Relaxed structures from a DFT study of an O vacancy near the interface of Al2O3 on As-terminated In0.5Ga0.5As(001)

They can include metastable forms and reference structures, such as a clean host or a free molecule. Learned potentials proposed many of the starting structures, and made any amorphous part.

A periodic cell (Al58As56Ga24H4In24O80), relaxed in r2SCAN:
246
Lattice="11.849 0 0 0 11.7451 0 -0.5169 -0.4714 31.2563" pbc="T T T"
As 7.957 2.041 0.196
As 4.151 4.692 0.224
As 0.902 0.657 0.257
As 8.125 7.732 0.252
As 10.65 4.796 0.388
H 5.26 5.714 0.416
As 0.675 6.466 0.469
As 3.457 9.301 0.646
As 9.62 9.681 0.639
In 11.802 2.72 1.564
In 5.784 8.691 1.572
Ga 2.646 11.419 1.629
Ga 8.532 -0.017 1.738
In 5.736 2.903 1.676
Ga 9.015 5.908 1.85
Ga 2.621 5.694 1.901
In 11.71 8.571 1.877
As 4.11 1.274 3.007
As 10.082 1.362 3.113
As 7.394 4.388 3.104
As 4.183 7.159 3.196
As 7.259 10.151 3.202
As 1.419 4.087 3.291
As 1.394 10.09 3.323
As 10.14 7.258 3.505
Ga 8.691 2.809 4.581
In 5.659 11.639 4.641
Ga 2.851 2.698 4.673
In 5.721 5.684 4.694
Ga 2.812 8.607 4.694
In 11.586 11.594 4.673
In 11.721 5.615 4.774
Ga 8.657 8.726 4.763
As 1.423 1.273 6.125
As 7.321 1.342 6.08
As 4.13 10.131 6.147
As 4.168 4.176 6.165
As 10.023 4.208 6.16
As 1.45 7.156 6.173
As 7.287 7.207 6.158
As 10.036 10.157 6.204
Ga 8.667 -0.106 7.603
In 11.678 2.757 7.6
Ga 2.795 5.677 7.606
Ga 8.673 5.735 7.601
In 11.665 8.636 7.621
In 5.721 8.682 7.65
Ga 2.761 11.568 7.626
In 5.764 2.75 7.654
As 4.138 1.285 9.103
As 10.057 1.315 9.066
As 1.406 4.25 9.07
As 7.325 4.28 9.095
As 4.128 7.159 9.067
As 10.036 7.187 9.086
As 1.405 10.112 9.098
As 7.33 10.169 9.089
In 11.649 -0.148 10.549
Ga 2.774 2.788 10.532
Ga 8.72 2.81 10.515
In 11.621 5.689 10.546
Ga 2.765 8.605 10.539
In 5.749 -0.147 10.611
In 5.699 5.725 10.581
Ga 8.687 8.696 10.557
As 1.375 1.373 11.99
As 7.362 1.403 12.013
As 10.067 4.197 12.046
As 1.356 7.162 11.998
As 7.298 7.221 12.009
As 4.17 10.038 11.991
As 10.069 10.154 12.041
As 4.117 4.229 12.053
Ga 2.783 -0.164 13.301
Ga 8.653 5.705 13.402
Ga 8.753 -0.021 13.474
Ga 2.666 5.665 13.473
In -0.194 8.648 13.506
In -0.177 2.782 13.605
In 5.793 2.838 13.556
In 5.745 8.639 13.601
As 4.13 1.248 14.779
As 1.413 10.251 14.814
As 3.995 7.11 14.924
As 9.961 7.138 14.868
As 7.405 10.282 14.886
As 10.11 1.336 15.147
As 1.376 4.253 15.129
As 7.312 4.42 15.055
Ga 8.772 8.784 16.304
Ga 2.843 8.86 16.259
In 5.611 -0.195 16.369
Ga 2.776 2.539 16.392
Ga 8.685 2.929 16.472
In 11.517 5.789 16.483
In -0.103 -0.231 16.618
In 5.512 5.729 16.574
As 0.747 7.977 17.499
As 6.574 7.987 17.49
As 4.548 3.527 17.746
H 8.392 0.34 17.757
As 2.106 0.61 17.768
As 7.289 1.383 17.78
As 4.651 9.603 17.847
As 10.629 9.463 17.923
As 9.979 4.523 18.245
H 1.071 7.686 18.951
Al 3.003 3.978 19.432
O 9.611 -0.184 19.711
O 1.404 4.69 19.762
O 6.873 5.926 19.779
Al -0.18 3.801 19.881
Al 6.921 7.881 19.883
Al 1.552 1.105 20.05
O -0.022 2.015 19.971
Al 8.621 5.739 19.954
Al 7.438 1.783 20.212
O 6.953 9.661 20.151
O 4.551 0.382 20.321
O 8.774 7.514 20.377
Al 10.379 1.111 20.491
Al 8.356 10.7 20.487
O 9.101 2.382 20.551
O 2.73 2.518 20.647
O 3.821 5.17 20.562
Al 5.658 10.857 20.647
O 6.077 2.826 20.747
Al 4.489 1.988 20.791
Al 5.478 5.781 20.846
O 7.159 0.195 20.979
O 5.456 7.554 21.036
Al 2.143 5.84 21.068
O 1.168 -0.076 21.247
O 2.675 7.513 21.421
O 11.128 3.921 21.611
O 8.726 5.013 21.589
O 0.41 6.426 21.608
Al 9.917 8.267 21.592
O -0.235 8.95 21.766
O 9.175 9.885 21.828
Al 9.304 3.391 22.034
Al 4.185 8.331 22.027
O 4.776 10.06 22.027
O 10.476 0.773 22.264
Al 1.122 7.907 22.341
Al 0.724 10.438 22.33
O 6.239 5.192 22.365
O 4.364 2.682 22.512
Al 6.137 3.404 22.507
O 1.948 4.743 22.519
O 7.766 2.64 22.697
Al 2.65 3.162 22.711
Al 0.159 5.049 22.659
Al 7.94 5.991 22.904
O 9.489 7.157 22.933
O 2.017 9.433 22.987
Al 9.775 10.872 23.165
Al 11.358 1.863 23.343
O 1.214 2.317 23.286
Al 4.821 11.022 23.576
O 5.882 0.827 23.709
O 10.089 3.057 23.692
O 4.178 7.698 23.727
O -0.387 10.761 23.756
O 8.507 0.043 23.977
Al 7.493 1.475 23.978
O 7.229 7.365 23.969
O 3.534 0.515 24.15
O 1.208 7.411 24.065
O 5.986 3.278 24.343
Al 4.621 1.984 24.445
O 8.273 4.954 24.387
O -0.386 5.199 24.378
O 6.184 10.119 24.369
Al 8.943 7.778 24.514
Al 2.66 8.564 24.536
O 9.181 9.505 24.483
O 3.117 3.2 24.627
Al 5.574 7.097 24.729
O 3.819 9.954 24.835
Al 9.896 4.376 24.909
Al 7.793 10.448 24.939
O -0.088 1.372 25.032
Al 6.54 4.793 25.12
Al 1.532 2.165 25.164
Al 0.689 6.324 25.323
Al -0.151 -0.349 25.378
Al 3.056 -0.368 25.688
O 7.894 1.693 25.76
O 2.352 5.895 25.914
O 9.666 7.003 25.874
O 1.353 10.689 25.901
Al 2.803 4.271 26.006
Al 5.387 9.818 25.958
O 2.452 1.187 26.347
O 4.919 1.91 26.271
O 1.176 3.509 26.317
O 5.389 8.065 26.278
O 2.266 8.408 26.302
O 9.868 3.468 26.437
O 10.306 0.01 26.469
Al 9.53 1.663 26.548
O 7.207 10.181 26.572
Al 6.535 2.352 26.708
O 6.725 4.113 26.739
O 4.459 11.038 26.891
O 0.258 6.765 26.986
Al 10.455 7.607 27.318
O 11.148 9.258 27.26
Al 1.142 9.518 27.328
Al 2.144 6.976 27.474
Al 3.531 1.905 27.583
O 3.46 3.734 27.553
Al 5.199 7.57 27.994
Al 10.66 10.831 27.988
Al 1.109 3.509 28.118
O 3.824 6.468 28.219
Al 7.784 9.923 28.223
O 9.384 1.884 28.327
Al 9.674 3.664 28.293
Al 6.729 4.839 28.331
O 8.584 8.364 28.253
O 6.904 1.961 28.364
O 0.504 11.09 28.371
O 6.598 6.582 28.454
O 1.862 2.007 28.704
O 11.347 4.026 28.68
O 8.439 4.862 28.747
O 1.678 5.197 28.712
O 1.787 8.413 28.652
Al 4.795 11.114 28.657
O 9.089 11.054 28.732
O 4.711 9.086 28.788
O 4.498 1.243 28.936
O 10.326 6.668 28.857
Al 3.631 4.845 29.004
O 6.602 11.057 28.983
Al 8.45 6.793 29.12
Al 7.998 0.739 29.158
O 5.431 4.053 29.22
O 3.009 10.969 29.208
Al -0.077 5.685 29.306
Al 1.574 0.352 29.413
Al 3.075 9.211 29.596
Al 5.716 2.303 29.673
H 9.538 9.412 30.469

A periodic cell (Al58As56Ga24H4In24O80), relaxed in HSE06:
246
Lattice="11.849 0 0 0 11.7451 0 -0.5169 -0.4714 31.2563" pbc="T T T"
As 7.963 2.047 0.199
As 4.168 4.707 0.224
As 0.901 0.66 0.258
As 8.127 7.742 0.263
As 10.662 4.802 0.384
H 5.271 5.735 0.413
As 0.67 6.471 0.468
As 3.448 9.291 0.649
As 9.616 9.678 0.647
In 11.811 2.727 1.561
In 5.784 8.706 1.566
Ga 2.654 11.427 1.622
Ga 8.535 -0.011 1.739
In 5.734 2.91 1.669
Ga 9.017 5.909 1.846
Ga 2.625 5.708 1.893
In 11.711 8.578 1.872
As 4.117 1.283 3.004
As 10.091 1.37 3.107
As 7.392 4.389 3.097
As 4.192 7.171 3.188
As 7.255 10.161 3.197
As 1.417 4.102 3.284
As 1.394 10.098 3.313
As 10.147 7.263 3.498
Ga 8.695 2.816 4.578
In 5.662 11.648 4.64
Ga 2.851 2.709 4.668
In 5.725 5.693 4.686
Ga 2.814 8.616 4.689
In 11.592 11.6 4.666
In 11.724 5.627 4.772
Ga 8.658 8.734 4.757
As 1.419 1.282 6.12
As 7.32 1.351 6.078
As 4.134 10.141 6.144
As 4.175 4.188 6.158
As 10.03 4.218 6.157
As 1.448 7.167 6.171
As 7.285 7.215 6.152
As 10.043 10.166 6.198
Ga 8.671 -0.097 7.601
In 5.766 2.762 7.648
In 11.679 2.767 7.597
Ga 2.797 5.688 7.604
Ga 8.676 5.745 7.6
In 11.667 8.648 7.618
In 5.723 8.691 7.644
Ga 2.763 11.58 7.625
As 4.145 1.299 9.1
As 10.064 1.326 9.065
As 1.403 4.261 9.068
As 7.322 4.29 9.093
As 4.134 7.172 9.066
As 10.043 7.199 9.084
As 1.401 10.124 9.098
As 7.328 10.178 9.085
Ga 2.777 2.802 10.533
Ga 8.72 2.82 10.515
In 11.624 5.703 10.544
Ga 2.767 8.618 10.54
In 5.752 -0.135 10.606
In 11.651 -0.136 10.551
In 5.701 5.737 10.579
Ga 8.69 8.707 10.557
As 1.372 1.387 11.991
As 7.358 1.412 12.014
As 10.072 4.211 12.044
As 1.355 7.174 12
As 7.294 7.233 12.009
As 4.177 10.053 11.99
As 10.074 10.166 12.044
As 4.124 4.243 12.056
Ga 2.788 -0.147 13.301
Ga 8.651 5.716 13.402
Ga 8.754 -0.01 13.479
Ga 2.669 5.68 13.478
In -0.192 8.661 13.508
In -0.178 2.796 13.603
In 5.793 2.848 13.556
In 5.745 8.652 13.6
As 4.132 1.265 14.787
As 1.416 10.262 14.813
As 4.002 7.129 14.929
As 9.964 7.15 14.868
As 7.395 10.293 14.89
As 10.115 1.352 15.148
As 1.368 4.27 15.132
As 7.307 4.431 15.057
Ga 8.771 8.796 16.299
Ga 2.845 8.878 16.266
In 5.61 -0.178 16.372
Ga 2.771 2.559 16.397
Ga 8.689 2.946 16.479
In 11.515 5.806 16.486
In -0.092 -0.212 16.606
In 5.509 5.741 16.574
As 0.733 8.001 17.488
As 6.567 8 17.491
As 4.559 3.535 17.747
H 8.401 0.353 17.753
As 2.117 0.613 17.767
As 7.293 1.391 17.78
As 4.665 9.616 17.847
As 10.632 9.489 17.902
As 9.989 4.53 18.25
H 1.054 7.706 18.939
Al 3.013 3.973 19.445
O 9.602 -0.174 19.718
O 1.415 4.684 19.772
O 6.88 5.934 19.79
Al -0.17 3.797 19.891
Al 6.921 7.883 19.887
O -0.021 2.011 19.975
Al 8.627 5.747 19.965
Al 1.551 1.096 20.054
Al 7.44 1.78 20.215
O 6.955 9.661 20.162
O 4.548 0.376 20.334
O 8.779 7.52 20.382
Al 10.377 1.114 20.499
Al 8.353 10.705 20.492
O 9.101 2.387 20.555
O 3.829 5.168 20.572
O 2.739 2.512 20.661
Al 5.657 10.853 20.651
Al 4.493 1.978 20.806
O 6.077 2.816 20.756
Al 5.485 5.782 20.854
O 7.153 0.194 20.977
O 5.458 7.552 21.043
Al 2.152 5.833 21.079
O 1.153 -0.087 21.245
O 2.68 7.509 21.426
O 11.136 3.917 21.618
O 8.733 5.016 21.597
O 0.423 6.416 21.614
Al 9.91 8.274 21.602
O -0.239 8.937 21.771
O 9.181 9.896 21.83
Al 9.308 3.391 22.038
Al 4.187 8.329 22.032
O 4.775 10.057 22.033
O 10.475 0.778 22.271
Al 1.126 7.9 22.343
Al 0.711 10.429 22.33
O 6.246 5.185 22.37
O 4.371 2.678 22.523
Al 6.144 3.398 22.511
O 1.956 4.737 22.526
O 7.771 2.637 22.702
Al 2.658 3.159 22.71
Al 0.171 5.042 22.665
Al 7.945 5.989 22.914
O 9.479 7.164 22.937
O 2.007 9.428 22.987
Al 9.768 10.879 23.174
Al 11.368 1.867 23.339
O 1.223 2.321 23.286
Al 4.818 11.018 23.583
O 5.881 0.823 23.718
O 10.098 3.058 23.692
O 4.179 7.7 23.73
O 11.454 10.76 23.759
O 8.498 0.046 23.986
Al 7.485 1.481 23.989
O 7.23 7.358 23.98
O 1.218 7.401 24.062
O 3.538 0.511 24.157
O 6.001 3.267 24.349
O 8.284 4.955 24.394
O -0.381 5.199 24.383
O 6.175 10.115 24.376
Al 4.622 1.979 24.451
Al 8.939 7.783 24.517
Al 2.656 8.561 24.532
O 9.166 9.51 24.479
O 3.121 3.2 24.632
Al 5.573 7.095 24.73
O 3.813 9.952 24.838
Al 9.904 4.368 24.909
Al 7.781 10.45 24.938
O -0.072 1.369 25.019
Al 6.547 4.792 25.117
Al 1.543 2.161 25.159
Al 0.694 6.327 25.326
Al -0.146 -0.343 25.377
Al 3.057 -0.37 25.692
O 7.891 1.693 25.768
O 2.35 5.89 25.922
O 9.673 7.025 25.874
O 1.352 10.692 25.908
Al 2.796 4.266 26.012
Al 5.382 9.81 25.962
O 2.456 1.185 26.346
O 4.917 1.913 26.275
O 1.179 3.5 26.318
O 5.384 8.058 26.281
O 2.251 8.406 26.293
O 9.866 3.465 26.438
O 10.32 0.028 26.474
Al 9.52 1.667 26.559
O 7.2 10.176 26.571
Al 6.531 2.36 26.707
O 6.721 4.119 26.739
O 4.457 11.033 26.891
O 0.262 6.768 26.988
Al 10.464 7.609 27.318
O 11.146 9.262 27.265
Al 1.138 9.519 27.327
Al 2.144 6.983 27.469
Al 3.528 1.906 27.585
O 3.455 3.733 27.557
Al 5.195 7.567 27.998
Al 10.663 10.837 27.987
Al 1.113 3.505 28.119
O 3.817 6.469 28.221
Al 7.781 9.929 28.22
O 9.376 1.892 28.332
Al 9.671 3.669 28.296
Al 6.727 4.841 28.333
O 8.572 8.37 28.269
O 6.901 1.966 28.361
O 0.504 11.085 28.378
O 6.591 6.581 28.461
O 1.796 8.42 28.644
O 1.864 2.002 28.703
O 11.347 4.022 28.674
O 8.436 4.867 28.746
O 1.675 5.185 28.721
Al 4.796 11.116 28.653
O 9.086 11.062 28.721
O 4.713 9.085 28.788
O 4.498 1.243 28.934
O 10.323 6.668 28.85
Al 3.623 4.845 29.002
O 6.602 11.062 28.98
Al 8.446 6.798 29.122
Al 7.991 0.742 29.154
O 5.429 4.052 29.219
O 3.016 10.971 29.214
Al -0.083 5.679 29.305
Al 1.577 0.349 29.415
Al 3.079 9.214 29.596
Al 5.713 2.305 29.667
H 9.515 9.423 30.474

A periodic cell (Al116As112Ga48H8In48O161), relaxed in HSE06:
493
Lattice="11.849 11.7451 0 -11.849 11.7451 0 -0.5169 -0.4714 31.2563" pbc="T T T"
As 4.171 4.735 0.238
As 0.951 12.475 0.214
As -3.894 13.796 0.218
As 7.947 13.791 0.225
As 4.158 16.459 0.197
As -3.718 7.74 0.267
As -10.958 12.401 0.275
As -3.726 19.467 0.281
As -1.183 4.828 0.406
H 5.276 5.763 0.424
As -1.204 16.57 0.39
H 5.255 17.496 0.384
As 0.683 6.494 0.503
As 0.663 18.233 0.479
As 3.466 9.344 0.621
As -2.232 9.687 0.646
As -8.402 9.32 0.658
As 9.608 9.673 0.653
In 5.791 8.712 1.543
In -0.044 14.491 1.549
In -0.046 2.733 1.566
In -6.066 8.71 1.561
Ga -9.192 11.449 1.642
Ga 2.67 11.469 1.605
Ga -3.318 11.743 1.746
In -6.11 14.679 1.667
In 5.734 14.682 1.661
Ga 8.53 11.731 1.753
Ga 2.635 5.721 1.92
Ga -2.835 5.921 1.871
In -0.139 8.601 1.886
Ga 2.625 17.458 1.89
Ga -2.839 17.662 1.875
In -0.143 20.338 1.881
As -7.724 13.055 3.01
As 4.127 13.059 3.007
As -4.464 4.397 3.11
As -1.758 13.13 3.106
As 10.084 13.126 3.115
As -4.464 16.139 3.118
As 4.191 7.203 3.19
As -4.598 10.166 3.199
As 7.243 10.163 3.205
As 4.188 18.925 3.185
As 1.422 4.101 3.29
As 1.402 10.131 3.299
As 1.418 15.851 3.282
As 1.393 21.851 3.322
As -1.701 7.285 3.511
As -1.701 19.025 3.514
In -6.19 11.658 4.638
In 5.659 11.664 4.638
Ga -3.154 14.566 4.593
Ga 8.692 14.567 4.596
In 5.718 5.716 4.687
Ga 2.806 8.64 4.692
In -0.257 11.614 4.661
In 11.588 11.609 4.669
Ga -8.995 14.461 4.687
Ga 2.852 14.466 4.679
In 5.72 17.453 4.689
Ga 2.807 20.364 4.698
In -0.124 5.634 4.766
Ga -3.197 8.747 4.771
Ga 8.65 8.745 4.77
In -0.124 17.379 4.767
As -7.717 10.152 6.144
As 4.131 10.162 6.147
As -10.428 13.024 6.127
As 1.421 13.029 6.124
As -4.53 13.093 6.083
As 7.317 13.096 6.088
As -1.818 4.233 6.163
As 4.176 4.207 6.164
As -4.565 7.217 6.161
As 1.448 7.173 6.17
As -1.806 10.184 6.201
As 10.039 10.181 6.207
As 4.175 15.949 6.166
As -1.817 15.976 6.163
As 1.448 18.909 6.181
As -4.564 18.962 6.164
In -0.169 2.772 7.593
Ga 2.794 5.699 7.615
Ga -3.173 5.752 7.616
In -6.129 8.698 7.641
In -0.184 8.656 7.612
In 5.719 8.701 7.639
Ga -9.085 11.581 7.64
Ga 2.762 11.588 7.642
Ga -3.178 11.654 7.617
Ga 8.67 11.654 7.62
In -6.082 14.515 7.646
In -0.169 14.517 7.594
Ga 2.796 17.438 7.622
Ga -3.172 17.494 7.616
In -0.184 20.398 7.615
In 5.764 14.514 7.651
As -4.525 4.287 9.103
As 1.403 4.258 9.073
As -1.804 7.212 9.091
As 4.135 7.185 9.071
As -10.446 10.117 9.106
As 1.4 10.12 9.105
As -4.522 10.174 9.091
As 7.326 10.174 9.093
As -7.702 13.054 9.105
As -1.783 13.083 9.072
As 4.145 13.056 9.111
As 10.067 13.084 9.073
As -4.525 16.03 9.103
As 1.402 16 9.078
As 4.136 18.928 9.073
As -1.803 18.954 9.093
In -0.196 -0.135 10.549
Ga -3.127 2.822 10.533
Ga 2.777 2.805 10.546
In -0.226 5.705 10.541
Ga -3.127 14.563 10.534
In -0.225 17.448 10.546
In 5.699 5.738 10.575
Ga 2.766 8.621 10.554
Ga -3.16 8.711 10.571
Ga 8.69 8.708 10.572
In -6.097 11.61 10.604
In -0.2 11.611 10.551
In 5.751 11.61 10.605
Ga 2.775 14.55 10.553
In 5.7 17.484 10.579
Ga 2.768 20.363 10.557
As 1.376 1.379 11.997
As -4.555 7.229 12.015
As 1.357 7.165 12.006
As -7.671 10.059 12
As 4.175 10.061 11.999
As 10.076 10.172 12.049
As -4.49 13.144 12.023
As 1.371 13.125 12.001
As 7.36 13.147 12.021
As 1.36 18.907 12.011
As -4.555 18.969 12.014
As -1.773 4.22 12.053
As 4.124 4.252 12.062
As -1.778 10.174 12.052
As -1.773 15.961 12.055
As 4.124 15.998 12.065
Ga -9.06 11.596 13.32
Ga 2.785 11.597 13.32
Ga -3.198 5.718 13.415
Ga -3.199 17.457 13.417
Ga 2.669 5.678 13.496
In -0.191 8.66 13.501
Ga -3.097 11.731 13.501
Ga 8.756 11.733 13.493
Ga 2.671 17.421 13.504
In -0.19 20.402 13.502
In -0.171 2.796 13.602
In 5.745 8.648 13.593
In -6.103 8.651 13.599
In -0.175 14.539 13.61
In -6.058 14.587 13.551
In 5.791 14.588 13.552
As -10.432 10.247 14.823
As 1.412 10.252 14.823
As -7.709 13.006 14.8
As 4.137 13.009 14.798
As 4.002 7.137 14.935
As -1.881 7.157 14.871
As -4.457 10.278 14.906
As 7.398 10.275 14.89
As -1.879 18.896 14.87
As 4.008 18.881 14.944
As -1.719 1.348 15.147
As 1.376 4.255 15.142
As -4.546 4.423 15.056
As 1.38 15.994 15.148
As -4.547 16.161 15.059
As -1.728 13.093 15.156
Ga -3.073 8.788 16.315
Ga 8.773 8.783 16.306
Ga -9.008 8.872 16.293
Ga 2.843 8.877 16.285
In -6.233 11.561 16.388
In 5.618 11.553 16.368
Ga -9.069 14.292 16.416
Ga 2.78 14.283 16.426
Ga -3.151 2.944 16.468
In -0.328 5.806 16.482
Ga -3.157 14.686 16.485
In -0.331 17.541 16.484
In 5.508 5.734 16.566
In -11.938 11.521 16.612
In -0.092 11.525 16.616
In 5.512 17.479 16.576
As -5.28 7.989 17.518
As 0.731 8.002 17.501
As 6.569 7.989 17.493
As 0.731 19.737 17.499
H 8.422 12.086 17.723
H -3.44 12.095 17.771
As -9.727 12.336 17.774
As 2.117 12.331 17.785
As -4.549 13.131 17.791
As 7.314 13.121 17.757
As -7.28 15.277 17.757
As 4.571 15.274 17.765
As -1.216 9.482 17.92
As -7.172 9.606 17.873
As 4.681 9.606 17.856
As -1.214 21.22 17.912
As -1.857 4.531 18.252
As -1.86 16.267 18.254
H 1.047 7.697 18.95
H 1.046 19.442 18.95
Al 3.015 3.965 19.446
Al 3.011 15.717 19.446
O 9.61 11.541 19.709
O 1.418 4.677 19.769
O -4.965 5.929 19.835
O -2.25 11.55 19.755
O 1.411 16.426 19.762
O -4.968 17.661 19.787
Al -0.16 3.778 19.873
Al -4.931 7.873 19.913
Al 6.923 7.865 19.885
Al -0.171 15.525 19.883
O -0.003 1.99 19.97
Al -3.21 5.743 19.975
O -0.02 13.74 19.97
Al -3.221 17.474 19.969
Al -10.285 12.815 20.063
Al 1.554 12.831 20.071
O -4.904 9.646 20.198
O 6.958 9.641 20.157
Al -4.415 13.522 20.223
Al 7.473 13.502 20.182
O -7.329 12.112 20.332
O 4.552 12.12 20.315
O -3.071 7.517 20.406
O -3.073 19.247 20.384
Al -1.453 1.082 20.482
O -2.714 2.368 20.515
Al -3.516 10.706 20.521
Al 8.355 10.684 20.487
Al -1.466 12.845 20.518
O 3.827 5.162 20.573
Al -6.219 10.843 20.644
Al 5.655 10.842 20.622
O -2.75 14.113 20.563
O 2.751 14.26 20.649
O 3.828 16.928 20.567
O -9.111 14.25 20.672
O 6.114 14.551 20.713
Al 5.485 5.765 20.85
Al -7.359 13.714 20.806
Al 4.509 13.731 20.758
O -5.782 14.559 20.754
Al -6.368 5.775 20.883
O 7.157 11.926 20.944
O 5.458 7.534 21.036
O -4.726 11.936 20.976
Al 2.137 17.601 21.049
Al 2.153 5.829 21.077
O -6.391 7.541 21.096
O -10.699 11.634 21.257
O 1.124 11.66 21.27
O 2.67 7.51 21.418
O 2.647 19.277 21.413
O -0.698 3.907 21.598
O -3.096 4.99 21.603
O 0.42 6.404 21.623
O -0.709 15.628 21.615
O -3.12 16.742 21.602
O 0.401 18.153 21.592
Al -1.955 19.999 21.613
Al -1.996 8.282 21.658
O -0.289 8.919 21.822
O 9.169 9.88 21.835
O -0.26 20.659 21.802
O -2.701 9.909 21.876
Al -2.497 3.356 22.008
Al -7.703 8.339 22.021
Al 4.189 8.321 22.017
O 4.771 10.048 22.007
O -7.107 10.057 22.038
Al -2.554 15.115 22.047
O -1.373 0.755 22.257
Al 1.115 7.898 22.34
Al -11.166 10.407 22.34
O -1.357 12.534 22.297
O -5.593 5.152 22.408
Al 0.671 10.431 22.357
O -5.613 16.915 22.37
Al 1.096 19.609 22.387
O 1.968 4.721 22.521
O -7.474 14.391 22.535
O 4.418 14.441 22.486
Al -5.714 15.132 22.515
Al 6.195 15.092 22.457
O 1.984 16.532 22.506
Al 0.179 16.768 22.638
Al 2.663 3.139 22.713
Al 0.189 5.014 22.656
O 7.822 14.338 22.654
O -4.099 14.35 22.696
Al 2.715 14.968 22.725
Al -3.91 5.92 22.92
Al -3.917 17.721 22.915
O -2.397 18.899 22.946
O -2.549 7.186 22.982
O -9.896 9.402 23.038
O 1.979 9.434 22.98
Al -2.091 10.903 23.202
Al 9.746 10.855 23.187
Al -0.466 1.813 23.339
O 1.226 2.305 23.294
Al -0.446 13.666 23.331
O 1.247 14.194 23.297
Al -7.054 10.994 23.604
Al 4.822 11.01 23.555
O -1.712 3.032 23.673
O -7.731 7.719 23.72
O 4.169 7.715 23.721
O 5.901 12.543 23.681
O -1.781 14.791 23.693
O -0.422 10.753 23.804
O -5.973 12.524 23.782
O -0.414 22.503 23.773
O 7.206 7.344 23.977
O -3.375 11.78 24.013
O 8.494 11.788 23.994
Al -4.379 13.23 24.018
Al 7.487 13.235 23.99
O 1.23 7.395 24.052
O 3.561 12.277 24.1
O 1.241 19.046 24.089
O -4.738 7.069 24.238
O -8.327 12.246 24.17
O 6.127 14.92 24.305
O -0.405 16.922 24.327
O -3.513 4.879 24.391
O -0.367 5.198 24.374
O -5.703 10.034 24.38
O 6.162 10.096 24.365
Al 4.649 13.709 24.408
O -5.847 14.99 24.357
O -3.586 16.686 24.389
Al 2.652 8.588 24.514
O -2.773 9.451 24.515
O 9.138 9.5 24.491
Al -7.235 13.707 24.473
Al -2.943 19.517 24.526
O 3.119 3.197 24.64
Al -3.011 7.732 24.62
Al -9.26 8.552 24.566
O 3.234 15.054 24.601
Al 5.552 7.1 24.73
Al -6.44 7.185 24.782
O 3.793 9.986 24.819
Al -1.879 4.309 24.906
O -8.06 9.943 24.862
Al 7.757 10.454 24.946
Al -1.954 16.114 24.899
O -0.075 1.354 25.035
Al -4.111 10.448 24.952
O -0.023 13.179 24.993
Al -5.157 4.643 25.095
Al -5.317 16.535 25.119
Al 1.537 2.163 25.171
Al 1.543 14.148 25.191
Al 0.72 6.327 25.317
O 5.127 17.231 25.264
Al 0.821 17.821 25.32
Al -12.004 11.386 25.394
Al -0.113 11.495 25.377
Al 3.048 11.458 25.646
Al -8.812 11.373 25.709
O -3.97 13.444 25.791
O 7.914 13.415 25.786
Al 3.611 16.359 25.796
O 2.369 5.9 25.927
O -2.202 6.999 25.938
O -10.508 10.685 25.929
O 1.37 10.76 25.91
O 2.484 17.64 25.932
O -2.248 18.744 25.894
Al 2.8 4.27 26.019
Al -6.493 9.829 25.997
Al 5.347 9.831 25.953
O 4.958 13.717 26.234
O 1.008 15.431 26.235
O 1.173 3.512 26.319
O -6.498 8.076 26.323
O 5.358 8.074 26.271
O 2.237 8.443 26.267
O 2.476 13.052 26.261
O -6.948 13.666 26.298
O 2.249 20.158 26.328
O -1.947 3.432 26.438
O -9.405 12.933 26.357
O -2.015 15.24 26.443
O 10.315 11.739 26.49
O -1.512 11.83 26.465
Al -2.31 1.636 26.58
O -4.693 10.202 26.59
O 7.154 10.222 26.576
Al -2.337 13.451 26.575
Al -5.332 14.116 26.722
Al 6.569 14.08 26.738
O 6.838 15.844 26.741
O -5.148 15.873 26.746
O 4.44 11.1 26.849
O -7.413 11.05 26.912
O 0.304 18.43 26.911
O 0.282 6.791 26.966
Al -1.271 19.263 27.223
Al -1.337 7.621 27.325
O -0.693 9.294 27.277
Al 1.148 9.58 27.311
O -0.706 20.957 27.252
Al 1.132 21.248 27.349
O 3.546 15.598 27.433
Al 2.151 7.041 27.451
Al 3.52 13.783 27.508
Al 2.156 18.693 27.473
O 3.427 3.735 27.578
Al -8.34 13.65 27.605
Al 5.189 7.593 27.995
Al 10.623 10.772 27.994
Al -1.182 10.882 27.973
Al 1.108 15.39 27.968
Al 1.117 3.513 28.128
Al -6.634 7.591 28.051
O 3.794 6.501 28.225
Al -4.077 9.965 28.236
Al 7.698 9.982 28.243
O 3.851 18.245 28.247
O -2.47 1.896 28.346
Al -2.166 3.667 28.293
Al -5.082 4.843 28.339
O -3.292 8.409 28.301
O -2.479 13.68 28.349
Al -2.168 15.46 28.297
Al -5.133 16.592 28.343
O -5.227 6.586 28.433
O 8.41 8.432 28.375
O -11.387 11.044 28.399
O 0.506 11.164 28.35
O -4.963 13.731 28.379
O 6.913 13.755 28.402
O 6.553 6.576 28.465
O 1.807 8.483 28.622
Al 4.769 11.214 28.607
O 1.882 13.882 28.606
O 1.837 1.989 28.705
O -0.501 4.027 28.684
O 4.71 9.135 28.746
Al -7.065 11.129 28.678
O -2.766 11.104 28.702
O 9.053 11.078 28.725
O -0.495 15.833 28.67
O -3.418 16.647 28.744
O 1.696 17.015 28.69
O 1.778 20.137 28.664
O -3.378 4.882 28.755
O 1.666 5.179 28.758
O -7.133 9.11 28.819
O -1.521 18.464 28.809
O -1.496 6.698 28.865
O 4.473 13.08 28.867
Al 3.601 4.874 29.01
O -5.255 11.089 29.001
O 6.557 11.154 28.981
O -7.369 12.993 28.958
Al 3.628 16.609 28.965
Al -3.378 6.823 29.121
Al -3.427 18.579 29.101
O -8.863 10.968 29.203
O 3.013 11.046 29.181
Al -3.853 12.526 29.162
Al 7.991 12.515 29.181
O -6.437 15.806 29.226
O 5.444 15.833 29.208
Al 1.593 12.214 29.342
Al -0.083 17.466 29.319
Al -0.084 5.669 29.355
Al -10.309 12.08 29.413
Al -8.79 9.212 29.6
Al 3.09 9.286 29.569
Al -6.154 14.063 29.681
Al 5.687 14.086 29.674
H -2.334 9.436 30.473
H -2.359 21.162 30.476
